ordered In₀.₅Ga₀.₅Te (P2/m) was studied in PBE, where its electronic density of states near the Fermi level (within about 0.4 eV) equals 0.427 states/eV per atom.
Within PBEsol, CuPt-ordered Ga2AsSb (R3m) (remark: doubtful) is found to have an electronic density of states near the Fermi level (within about 0.4 eV) of 0.041 states/eV per atom.
Within PBE, a Li dopant on a Zn site (Li_{Zn}) in Ag₆ZnSi (Pmm2) (1 out of 4) is found to have an electronic density of states near the Fermi level (within about 0.4 eV) of 0.285 states/eV per atom.
Within PBE, In₃Al₃N₄P₂ (P3m1) is found to have an electronic density of states near the Fermi level (within about 0.4 eV) of 0.089 states/eV per atom.
Within PBEsol, an In dopant on an Ag site (In_{Ag}) (next to 9 Ag and 3 Al) in Ag₄Al (R3̄m) (3.57% In substitution) is found to have an electronic density of states near the Fermi level (within about 0.4 eV) of 0.290 states/eV per atom.
Al₂NP (R3̄m) was studied in PBEsol, where its electronic density of states near the Fermi level (within about 0.4 eV) equals 0.197 states/eV per atom.
body-centered cubic magnesium was studied in PW91, where its electronic density of states near the Fermi level (within about 0.4 eV) equals 0.452 states/eV per atom.
Within LDA, Hg₂AsI (R3m) is found to have an electronic density of states near the Fermi level (within about 0.4 eV) of 0.113 states/eV per atom.
Within r²SCAN, IrPd₂NiGe₂ (P4/nmm) is found to have an electronic density of states near the Fermi level (within about 0.4 eV) of 0.403 states/eV per atom.
Mo3GeSi5 (Fmm2) was studied in LDA, where its electronic density of states near the Fermi level (within about 0.4 eV) equals 0.138 states/eV per atom.
Pt (Fm-3m) was studied in r²SCAN (remark: doubtful), where its electronic density of states near the Fermi level (within about 0.4 eV) equals 1.475 states/eV per atom.
Cu₃AsSe₄ (Fmm2) was studied in MS2, where its electronic density of states near the Fermi level (within about 0.4 eV) equals 0.314 states/eV per atom.
A neutral Y vacancy defect (Vac_{Y}) in D019 yttrium trialuminide (P6₃/mmc) (24-atom supercell) was studied in PBEsol, where its electronic density of states near the Fermi level (within about 0.4 eV) equals 0.420 states/eV per atom.
Within r²SCAN, Ni₂CuAl₃ (P4mm) is found to have an electronic density of states near the Fermi level (within about 0.4 eV) of 0.307 states/eV per atom.
Within r²SCAN, a Na dopant on a Hf site (Na_{Hf}) in HfMoN₂ (P6̄m2) (1 out of 9) is found to have an electronic density of states near the Fermi level (within about 0.4 eV) of 0.279 states/eV per atom.
A Sb dopant on a Sn site (Sb_{Sn}) (5-fold site) in LaCu₂Sn₂ (P4/nmm) (12.5% Sb substitution) was studied in LAK, where its electronic density of states near the Fermi level (within about 0.4 eV) equals 0.289 states/eV per atom.
Within PBE, a W dopant on a Ti site (W_{Ti}) (site 1 of 2) in TaTiNb₂C₂ (P3m1) (25% W substitution) is found to have an electronic density of states near the Fermi level (within about 0.4 eV) of 0.523 states/eV per atom.
NbVMo₂S₈ (P6̄m2) was studied in r²SCAN, where its electronic density of states near the Fermi level (within about 0.4 eV) equals 0.282 states/eV per atom, its spin polarization near E_F equals -7.54 % and its highest spin moment of any atom equals 0.992 μ_B.
Within PBE, silver fluoride (I4/mmm) is found to have an electronic density of states near the Fermi level (within about 0.4 eV) of 0.136 states/eV per atom.
Within r²SCAN+D3(BJ), TiMo₃Te₈ (Pm) is found to have an electronic density of states near the Fermi level (within about 0.4 eV) of 0.442 states/eV per atom.
Within vdW-DF-C09, a neutral W vacancy (site 2 of 2) in W3MoSi8 (Cmmm) (36-atom cell) is found to have an electronic density of states near the Fermi level (within about 0.4 eV) of 0.129 states/eV per atom.
Bi substituting for Si (next to 3 Ge, 2 Si and 5 W) in W3GeSi5 (Fmm2) (1 in 15) was studied in PBE, where its electronic density of states near the Fermi level (within about 0.4 eV) equals 0.201 states/eV per atom.
ordered Zr₀.₅Ti₀.₅N (R3̄m) was studied in r²SCAN, where its electronic density of states near the Fermi level (within about 0.4 eV) equals 0.396 states/eV per atom.
Within PBE, a neutral Si antisite on the Ta site (Si_{Ta}) (8-fold site) in hexagonal pentatantalum trisilicide (32-atom supercell) is found to have an electronic density of states near the Fermi level (within about 0.4 eV) of 0.625 states/eV per atom.